Calculated properties

According to PET-OMat-S (machine-learned potential), ScTi5Co6 (Immm) has a formation energy per atom of -0.4 eV per atom. According to r2SCAN meta-GGA, the (100) surface of TaNiSi (Pnma) (12.3 Å film) has an electron work function of 4.9 eV. At the HSE12s level, an In dopant on a Ta site in Ta2AlC MAX phase (#194) (1 out of 16) shows an electronic DOS in a window of about ±0.4 eV centered on the Fermi energy of 0.243 states/eV per atom. According to optB88-vdW, HfZr4Zn5 (#123) has a computed E_LUMO − E_HOMO of 0.000 eV. At the DD-RSH-CAM level, a vanadium dopant on an Al site (4-fold site) in rhombohedral Al4C3 (#166) (1 out of 36) shows a computed largest gap near EF of 2.045 eV, a computed E_LUMO − E_HOMO of 2.045 eV, a total magnetization of the cell of 2 μ_B and a largest local magnetic moment (spin contribution) of 1.579 μ_B. In the lab, undoped Al4C3 (R-3m) shows a band gap of 3.0 eV (approximate value). At the DFT (PBEsol) level, a neutral O vacancy (site 1 of 3) in KCrC4H4O10 (#12) (40 atoms per supercell) shows a total magnetization of the cell of 6 μ_B and a largest local magnetic moment (spin contribution) of 2.467 μ_B. According to DFT (PBEsol), the (11-20) surface of Ba2PdCuP2 (P-6m2) (8.3 Å film) has a γ_surf of 0.9 J m-2. At the SevenNet-0 (machine-learned potential) level, Ti2N2O (#36) shows a mean atomic volume of 16 Å^3/atom. At the DFT (PBEsol) level, the (101) AgAl6 surface (#139) (8.6 Å thick) shows a computed bandgap of 0.0 eV. According to HSE06 hybrid DFT, a Cd dopant on a Si site in Ta2Si (#140) (1 out of 8) has a substitutional energy of 3.9 eV. According to rev-vdW-DF2, HfIr3B4 (#176) has an electronic DOS in a window of about ±0.4 eV centered on the Fermi energy of 0.255 states/eV per atom. At the r2SCAN meta-GGA level, Nb2SiC (#194) shows a mean atomic volume of 14 Å^3/atom.